tetragonal Rh8V (space group No. 139) | r2SCAN | volume 13.6 Å³/atom
SrCo2GeN (space group Cmcm) | PBEsol | volume 14.0 Å³/atom
MnFeB8 (space group P2/m) | HISS | volume 7.0 Å³/atom
CsTlO2 (space group R-3m) | PBEsol | volume 18.0 Å³/atom
tetragonal Au2CNRh2Sr4 (space group No. 139) | PET-OMat-S (machine-learned potential) | volume 22.9 Å³/atom
tetragonal AuTi2 (space group No. 139) | EAM (force field) (remark: doubtful: it relaxed to a cell whose proportions differ from the given one's by over 8%) | volume 18.0 Å³/atom
tetragonal ordered CdSe0.5Te0.5 (space group No. 129) | r2SCAN | volume 25.7 Å³/atom
Rh2CuAl8 (space group C2/m) | r2SCAN | volume 14.9 Å³/atom
monoclinic BGa4NP4 (space group No. 8) | r2SCAN | volume 16.4 Å³/atom
tetragonal RuTa3W2 (space group No. 123) | PBEsol | volume 16.2 Å³/atom
tetragonal Al8Rh (space group No. 139) | MACE-MPA-0 (machine-learned potential) | volume 15.5 Å³/atom
monoclinic ordered Ga2Se0.5S0.5Te2 (space group No. 8) | PET-OMat-S (machine-learned potential) | volume 30.7 Å³/atom
tetragonal CrMnTa4 (space group No. 123) | r2SCAN | volume 15.7 Å³/atom
CoNiCu (space group P4mm) | EAM (force field) | volume 11.3 Å³/atom
triclinic ordered Cd0.5Mg0.125Zn0.375O (space group No. 1) | r2SCAN | volume 13.9 Å³/atom
tetragonal Mg2Sc3Zr (space group No. 123) | HSE06 | volume 23.7 Å³/atom